{"compound": "wurtzite AlN", "system": "complex of Al-site Ge and Al-site Hf, charge -1, spin 1/2, about Cs symmetry, nucleus: Al with 4 N at 1.86 to 1.90 Å, 3.33 Å from the atom with the most spin, mean of 2 alike", "method": "DD-PBE0 on HSE06 geometries", "remark": "the isotropic part lacks core polarization", "²⁷Al isotropic hyperfine coupling constant [MHz]": 25.5, "axial part b of the aluminum-27 hyperfine interaction (A∥ = A_iso + 2b) [MHz]": 1.49}
{"compound": "alpha-Al2O3", "space_group": "R-3c", "system": "Ca on Al's site next to a vacancy of O, charge +2, spin 1/2, about C1 symmetry, nucleus: Al with 6 O at 1.84 to 2.02 Å, 2.02 Å from the atom with the most spin", "method": "DD-PBE0 on HSE06 geometries", "remark": "the isotropic part lacks core polarization", "²⁷Al isotropic hyperfine coupling constant [MHz]": -11.8, "axial part b of the aluminum-27 hyperfine interaction (A∥ = A_iso + 2b) [MHz]": 1.04}